| formula | space group | case | theory | result |
|---|---|---|---|---|
| (201) Cr1 Si1 Tb1 surface | No. 62 | - | r2SCAN | surface formation energy 1.55 J m-2 |
| RhPd4In4Ga | R3m | (11-20) surface | r2SCAN | r²SCAN adsorption energy E_ads of molecularly adsorbed H2 -0.08 eV |